| formula | case | method | remark | result |
|---|---|---|---|---|
| Si | Te_Si, net charge: +1, unpaired electrons: 1 | PBEsol | from a small supercell, whose images affect the defect strongly; sensitive to a small gap between the defect's levels | force constant k of the Te–Si stretch (3 nearest Si atoms) 3.9 eV/Å²; bond-stretching force constant k between Te and its 4th closest Si atom 4.4 eV/Å² |
| bare (110)-oriented molybdenum surface | ordered monolayer of the alcohol C12H26O (R-OH → RO* + ½ H2, R = dodecyl), areal density 4.09 nm⁻², 2-molecule supercell | optB88-vdW on rev-vdW-DF2 geometries | not checked against measurements; noisy by about 0.05 eV | work function Φ of the uncoated substrate 4.85 eV |
| Ru(0001), with a quarter layer of O in hcp hollows (2×2) | Cl atom (bonded to 3 Ru of the surface; one of 2 alike) of reacted SiCl4 (split into Cl2Si (on O and Ru) and 2 × Cl (on Ru)), coverage 0.99 per nm² | RPBE ΔSCF on r2SCAN+rVV10 geometries | its lab check passed, but had no case like this; other products may be lower | Cl 2p3/2 core-level binding energy (CLBE, Fermi-level reference, aligned to one measured peak) 198.52 eV |
| bixbyite Dy2O3 | Cl_i | G0W0 from r2SCAN + r2SCAN relaxation energies | a lower state may be missing; the guest may have taken a host atom's site; a charge may not be stable; the host's gap may be too narrow; the carriers probably lie mostly on the host's atoms; not converged with the cell's size; not checked against measurements; 4f levels left out | trap level Et − Ev (0/1+) 1.68 eV; acceptor ionization energy (1−/0) 1.43 eV |